Computed values

r2SCAN+rVV10 predicts that a C atom (in C4F6; bonded to 2 F and C, and to Si of the surface) of reacted hexafluorobutadiene (inserted into a surface Ge-Si bond) on OH/H-terminated Si₀.₅Ge₀.₅(100) (OH on Si and H on Ge of each dimer, alternating sides along the row) (at a coverage of 0.82/nm²) (remark: one random arrangement of the alloy; other products may be lower) has a bond length C-F of 1.39 Å, a bond length C-C of 1.53 Å, a bond length C-Si (to the surface) of 1.98 Å and a height above the adsorbate-free surface's top heavy atom of 0.0 Å.